DFT results

| Formula | Space group | System | Theory | Remark | Result |
|---|---|---|---|---|---|
| MgAl2O4 spinel | Fd-3m | vanadium (V, which isn't a vacancy) on Al's site | r2SCAN with HSE06 band edges | such peaks were too low in GaN; this method missed its lab check on levels | photoluminescence peak energy for radiative recombination of a conduction-band electron with the defect in charge state +1 2.99 eV |
| Mg3CdTe4 | P-43m | Pd on Cd's site, an ordered alloy | r2SCAN+rVV10 with HSE06 band edges | such peaks were too low in GaN | peak emission energy E_em for hole capture at charge -1 (if radiative) 1.18 eV |